rubidium iron fluoride RbFeF6 (R-3m) by LAK -> magnetic moment 0.38 μB/atom
Cl1 Pr1 Te1 (P4/nmm) by PBEsol -> magnetic moment 0.67 μB/atom
Fe-Co-Pt-Ni compound FeCo2PtNi4 (Pmmm) by PBEsol -> magnetic moment 1.12 μB/atom
lithium nickel bromide Li2NiBr5 (Cm), under biaxial strain of -1.6% in the (010) plane by r2SCAN -> magnetic moment 0.00 μB/atom
Mn-Ir-Co-Sn compound MnIrCoSn (F-43m), uniaxially strained by +1% along [110] by PBEsol -> magnetic moment 1.25 μB/atom
Eu2 N2 O2 Si1 (P-3m1) by TM -> magnetic moment 1.71 μB/atom
rubidium iridium oxide Rb4IrO4 (C2/m) by vdW-DF-cx -> magnetic moment 0.33 μB/atom
Mg-Fe-Ga compound MgFe4Ga3 (R-3m), under 8 GPa pressure by r2SCAN -> magnetic moment 1.04 μB/atom
Hf2ZrVN4 (Pmmm), on the lattice of Hf2ZrTiN4 by PBEsol -> magnetic moment 0.15 μB/atom
lead iron tantalum oxide Pb2FeTaO6 (Pmm2), uniaxially strained by +1% along [001] by mBEEF (remark: not the ground state) -> magnetic moment 0.50 μB/atom
zirconium molybdenum chromium carbide Zr2Mo2CrC5 (R3m) by r2SCAN -> magnetic moment 0.20 μB/atom
Ni3Co4Pt3 (P3m1) by vdW-DF2 -> magnetic moment 1.00 μB/atom
Fe6IrGa (R-3m) by PBEsol -> magnetic moment 1.85 μB/atom
hafnium zirconium vanadium telluride HfZrVTe6 (Cm), ferromagnetic by r2SCAN -> magnetic moment 0.19 μB/atom
MnRuRhGe (F-43m), -2% biaxial strain in the (001) plane by r2SCAN -> magnetic moment 1.02 μB/atom
strontium vanadium oxide SrV2O5 (Pmmn) by HISS -> magnetic moment 0.00 μB/atom
rubidium chromium telluride Rb3CrTe4 (I-43m), under biaxial strain of -1.5% in the (001) plane by WC -> magnetic moment 0.13 μB/atom
GdCu2 (Imma), +3% biaxial strain in the (001) plane, other dimensions held by HSEsol -> magnetic moment 2.47 μB/atom
OsTlI6 (R-3m) by HSE06 -> magnetic moment 0.00 μB/atom
Ni-Cu-Zn compound Ni6Cu2Zn (Fmmm) by r²SCAN+rVV10 -> magnetic moment 0.36 μB/atom
SrCrSi4O10 (P4/ncc) by vdW-DF-cx -> magnetic moment 0.25 μB/atom
C1 Cr1 N2 Nb2 (P-3m1) by r2SCAN -> magnetic moment 0.48 μB/atom
NbMn8Ni3 (P3m1) by N12 -> magnetic moment 0.02 μB/atom
NbCr2Se5S (Cm), +0.5% uniaxial strain along [010] by HSE06 -> magnetic moment 0.61 μB/atom
Mn2SbBi (R-3m) by optB88-vdW -> magnetic moment 1.94 μB/atom
CoNi3Al2 (Pmmm), spins up-up-down by AM05 -> magnetic moment 0.10 μB/atom
In2CuCrS4 (Amm2) by PBEsol -> magnetic moment 0.59 μB/atom
calcium aluminum chromium fluoride Ca2AlCrF10 (P-1) by N12 -> magnetic moment 0.21 μB/atom
Mn3Fe7Pt2Pd2 (P4mm) by r2SCAN (remark: not the ground state) -> magnetic moment 2.27 μB/atom
La1 Mn2 N1 Si2 (Cmmm), uniaxially strained by +0.5% along [100] by PBEsol -> magnetic moment 0.00 μB/atom
HoLa2O4Cl (P4/mmm) by r2SCAN -> magnetic moment 0.50 μB/atom
strontium iron chromium oxide SrFeCr2O8 (P-3m1), uniaxially strained by -2% along [11-20] by HSE12s -> magnetic moment 0.33 μB/atom